Formula & Symmetry & System & Theory & Calculated band gap E$_{g}$ [eV] & experiment \\
\hline
Y$_{6}$PSe$_{3}$S$_{2}$ & #12 & (010) surface plane, film 5.9 angstroms in thickness & HSE & 0.00 & - \\
IrTe$_{5}$ & #12 & (010) surface plane, film 6.1 angstroms in thickness & GGA-PBEsol & 0.00 & - \\
Ir$_{3}$CoRh$_{4}$Mn$_{4}$Si$_{4}$ & #215 & - & PBEsol+DMFT & 0.00 & - \\
Al$_{2}$Cr & #141 & - & PBEsol+DMFT & 0.00 & - \\
Al$_{4}$PdSi & #141 & - & TM & 0.00 & - \\
fluorite-type UN$_{2}$ & - & (111) surface plane, film 15.1 angstroms in thickness & r²SCAN & 0.88 & - \\
Sc4ZrRh5 & P4/mmm & (110) surface, 9.1 Å film & BEEF-vdW & 0.00 & - \\
ZnCdS$_{2}$ & #115 & (100) surface plane, film 9.8 angstroms in thickness & HSE & 2.83 & - \\
Heusler InAu$_{2}$Gd & - & - & GGA-PBEsol & 0.00 & - \\
MgSrBa$_{2}$ & #99 & (110) surface plane, film 12.0 angstroms in thickness & HSE & 0.00 & - \\
Pt$_{5}$Ta & #12 & (110) surface plane, film 14.1 angstroms in thickness & HSE & 0.00 & - \\
GeBiSbTe4 & #12 & isolated sheet, 2-layer & r2SCAN+rVV10 & 0.64 & bulk GeBiSbTe4 (trigonal, R-3m): band gap = 0.2 eV \\
HfLi$_{2}$Br$_{6}$ & #162 & ultrathin sheet, layer count 2 & rev-vdW-DF2 & 3.24 & - \\
FeO & Fm-3m & - & EV93 & 0.00 & - \\
MgIr2O6 & P42/mnm & (001) surface, 4.6 Å film & HSE & 0.00 & - \\
LuY$_{3}$S$_{4}$Te$_{2}$ & #5 & - & HSE & 2.57 & - \\